SrAs2Se2S2 (P1, No. 1); MS-PBEl; ΔH_mix relative to SrAs2S4 (P1) and SrAs2Se4 (P1): -3.271 meV per atom